Formula; Symmetry; Theory; Result
triclinic RuBiO5; P1, triclinic; r²SCAN+rVV10; "average Bader volume per Bi atom 18.3 Å3; average Bader volume per Ru atom 10.7 Å3; average Bader volume per O atom 15.4 Å3"
AgSi2BO6; C2/c; DFT (r2SCAN); "average Bader volume per Ag atom 20.5 Å3; average Bader volume per Si atom 2.7 Å3; average Bader volume per B atom 1.1 Å3; average Bader volume per O atom 15.0 Å3"
C8H12NO5PS2; P21/m; r²SCAN+rVV10; "average Bader volume per C atom 10.1 Å3; average Bader volume per H atom 5.8 Å3; average Bader volume per P atom 4.5 Å3; average Bader volume per O atom 15.5 Å3; average Bader volume per N atom 17.3 Å3; average Bader volume per S atom 20.5 Å3"
tetragonal Pb2AlHf5; I4/mcm, tetragonal; DFT (r2SCAN); "average Bader volume per Hf atom 18.5 Å3; average Bader volume per Al atom 21.0 Å3; average Bader volume per Pb atom 29.4 Å3"